First-principles data

formula, space group, system, method, remark, formation enthalpy [eV/atom]
La2Nb2O5S2, I4/mmm, -, DFT (r2SCAN), -, -2.88
CoNiCu₄, Cm, -, MACE-MPA-0 (machine-learned potential), -, 0.09
Nb₂Se, P4/nmm, "atomically thin sheet, 1 layer", r²SCAN+D3(BJ), -, -0.54
BeP2, P21/c, -, DFT-PBEsol, -, -0.34
Nb₄MoW₃B₄, Cm, -, PET-MAD-S 1.6 (machine-learned potential), -, -0.55
Ba₂PbCaSe₃S, P1, -, hybrid DFT (HSE06), -, -1.82
Hf3Se4Te2, C2/m, -, DFT (r2SCAN), doubtful: it includes the strain energy of another functional's geometry, -1.36
Nb₃Ir₅, Amm2, -, DFT-PBEsol, -, -0.54
Ti₂AlN MAX phase, -, -, DFT (r2SCAN), -, -1.30
A15 V3Pd, Pm-3n, -, DFT (r2SCAN), -, -0.14
CoNi, R-3m, -, vdW-DF-C09, doubtful: it includes the strain energy of another functional's geometry, 0.00
Bi3SbO2S4, Cm, -, DFT (r2SCAN), -, -0.70
V₂W₂BC₃, Cm, -, DFT (LDA), doubtful: it includes the strain energy of another functional's geometry, -0.03
Y₄NiPd₂PtAs₄, Pm, -, DFT-PBEsol, -, -1.18
Sr₂MgAu, P4/mmm, -, DFT (r2SCAN), -, -0.40
CaAu2GaAl, P4/nmm, -, rev-vdW-DF2, doubtful: it includes the strain energy of another functional's geometry, -0.64
MgNi6As2P2, Amm2, -, DFT (LDA), doubtful: it includes the strain energy of another functional's geometry, -0.47
Cr2GaN, R3m, -, hybrid DFT (HSE06), doubtful: it includes the strain energy of another functional's geometry, -0.06
Al₅InPAs₅, R3, -, PET-OMAD-S+D3(BJ) (machine-learned potential), -, -0.33
TaNbS₅, C2, -, PET-OMAD-S (machine-learned potential), -, -0.77
BaV₂F₆, P-31m, -, hybrid DFT (HSE06), not the ground state, -3.50
ZrSn₃Se₈, P2/m, -, OFR2, doubtful: it includes the strain energy of another functional's geometry, -0.62
K₇RbPd₄S₄Se₄, P1, -, mBEEF, doubtful: it includes the strain energy of another functional's geometry, -1.05
Zr₃Ti₃GaBiSb, P-6, -, rSCAN, -, -0.61